First-principles data

GGA-PBEsol run on Hf2N2O in C2/m finished: volume = 12 Å³ per atom
DFT-LDA run on Sc2In in P63/mmc, (10-10) surface, 12.9 Å film finished: work function = 3.9 eV
r²SCAN run on CrPS4, sheet finished: lattice constant a = 7.310 Å, lattice constant b = 10.86 Å, mean distance to the nearest neighbour = 2.099 Å, height between the outermost atoms = 3.709 Å, mean distance from P to its 4 nearest neighbours = 2.047 Å
GGA-PBEsol run on Hf₆Al₂CN in C2/m, #12 finished: volume = 17 Å³ per atom
r²SCAN+SOC run on Pt₃Se₂Te₄ in Cm, #8, (010) facet, 4.0 Å thick (remark: doubtful: it includes the strain energy of another functional's geometry) finished: surface energy = 0.4 J/m²
PET-OMat-S (machine-learned potential) run on GaB₂N₂As in Cm, #8, neutral nitrogen vacancy defect (4-fold site), 36-atom supercell, referenced to the pure elements finished: defect formation energy = 3.4 eV
GGA-PBE run on Ru₄GeSi₃ in R3, #146, neutral ruthenium vacancy defect (next to 1 Ge, 6 Ru and 6 Si), 32-atom supercell, referenced to the pure elements finished: defect formation energy = 1.5 eV
r²SCAN+SOC run on AgCdSb₃ in I4mm, #107, atomically thin sheet, 3L finished: density of states within about 0.2 eV of the Fermi level = 0.394 states/eV per atom
GGA-PBEsol run on zinc tungstate (ZnWO₄) in F-43m, #216 finished: lattice constant a = 8.523 Å
GGA-PBEsol run on Ga₄P₂AsSb in Cm, #8, (010) facet, 10.0 Å thick finished: mean distance to the nearest neighbour = 2.389 Å, distance between the film's outermost nuclei = 8.968 Å, shortest distance between two atoms = 2.312 Å
HSE06@PBE run on NaOH in Pbcm, neutral O vacancy, 24-atom cell finished: theoretical widest gap near the Fermi level = 5.210 eV, theoretical gap between filled and empty levels = 5.210 eV
PBE+D3(BJ) run on NbWSe₄ in Pmma, #51 finished: density of states within about 0.4 eV of the Fermi level = 0.462 states/eV per atom
GGA-PBEsol run on Au₂CuSn₃ in P-3m1, #164, (10-10) facet, 7.4 Å thick finished: surface energy = 0.8 J/m²
rSCAN run on molybdenum phosphide (MoP) in P3m1, #156, substitutional tellurium impurity at the phosphorus site, 1-in-18 doping, with -0.8% equibiaxial strain parallel to (0001) (remark: doubtful: it includes the strain energy of another functional's geometry) finished: substitution energy = 3.4 eV
CHGNet 0.3.0+D3(BJ) (machine-learned potential) run on beta-NaFeO2-type magnesium silicon nitride, (100) facet, 13.3 Å thick finished: surface energy = 2.0 J/m²
rSCAN run on WGeSi in Cmcm, #63, neutral tungsten vacancy defect, 36-atom simulation cell finished: density of states within about 0.4 eV of the Fermi level = 0.132 states/eV per atom